1. low-density amorphous InGaZnO4 (5.24 g/cm³), O atom (of a hydroxyl; neighbours Zn at 2.04 Å (which has 4 O), Zn at 2.18 Å (5 O), In at 2.24 Å (5 O); H at 0.968 Å; 0.97 Å from the defect) at interstitial H (charge -1; as a hydroxyl; nearest metals Zn at 2.5 Å, In at 2.7 Å, Zn at 2.7 Å, Ga at 3.0 Å and Zn at 3.2 Å): HSE06 ΔSCF on r2SCAN geometries (remark: a learned potential made the glass; metals trap two of the electrons, and in HSE06 such forms are almost never as stable as charge +1; includes a lasting rearrangement of the glass; without the cell's charged background, about 0.2 eV higher per unit of positive charge) EB(O 1s) − ⟨EB(O 1s, defect-free film)⟩ 1.27 eV